Computed values

GeSe, 2D form / PBEsol / electron affinity: 3.42 eV
As₂Te₃, 2D form, uniaxial strain εxx = +1.5%, x ∥ shortest lattice vector / PBEsol+D3(BJ) / electron affinity: 4.27 eV
BiSbS₃, 2D form, uniaxially strained in-plane by -0.75%, normal to a shortest lattice vector / LDA (remark: doubtful) / electron affinity: 5.22 eV
MgP₂SnS₆, 2D form, under an in-plane biaxial strain of +1.6% / LDA / electron affinity: 4.12 eV
Sb2SeTe2, sheet, -0.75% uniaxial strain along a shortest lattice vector / WC (remark: doubtful) / electron affinity: 4.03 eV
W₃MoS₂Se₆, 2D form / PBE (remark: doubtful) / electron affinity: 3.57 eV
SbNbC₂, 2D form, uniaxially strained in-plane by -1.2%, normal to a shortest lattice vector / PBE+SOC (remark: doubtful) / electron affinity: 5.09 eV
Sn₂GeMgO₄, 2D form, uniaxial strain εxx = +1.6%, x ∥ shortest lattice vector / PBEsol (remark: doubtful) / electron affinity: 2.13 eV
BiInSe3, sheet, +0.8% biaxial strain in its plane / PBE+SOC (remark: doubtful) / electron affinity: 5.33 eV
GeSb₂Se₂Te₂, 2D form, uniaxial strain εxx = +1.5%, x ∥ shortest lattice vector / rVV10 (remark: doubtful) / electron affinity: 5.71 eV
GeS, sheet, -3% biaxial strain in its plane / HSE06@PBE / electron affinity: 3.19 eV
SnS₂, 2D form / r²SCAN / electron affinity: 5.25 eV
MoSTe, 2D form, uniaxial strain εxx = -2%, x ∥ shortest lattice vector / PBE (remark: doubtful) / electron affinity: 4.85 eV
Pt₂HfSSe₅, 2D form, uniaxial strain εxx = -2%, x ∥ shortest lattice vector / HSE06@PBE (remark: doubtful) / electron affinity: 4.55 eV
WZnO₄, 2D form, under an in-plane biaxial strain of -1% / HSE06 / electron affinity: 3.69 eV
WSeTe, 2D form, under an in-plane biaxial strain of -2.4% / PBEsol / electron affinity: 3.49 eV
GaS, 2D form / HSE06@PBE / electron affinity: 3.45 eV
ZrS₂, 2D form, εxx = +1.5%, other strain components zero, x ∥ shortest lattice vector / LDA / electron affinity: 5.56 eV
SnSSe, 2D form / revPBE / electron affinity: 5.26 eV
ScSbSeTe₂, 2D form, under an in-plane biaxial strain of -1.2% / revTPSS (remark: doubtful) / electron affinity: 4.76 eV
TlI, 2D form, under an in-plane biaxial strain of +3% / LAK / electron affinity: 2.37 eV
BP, 2D form / HSE06@PBE / electron affinity: 3.98 eV
GaTeCl, 2D form / PBE / electron affinity: 4.39 eV
Sn₃Se₄S₂, 2D form / PBE / electron affinity: 5.24 eV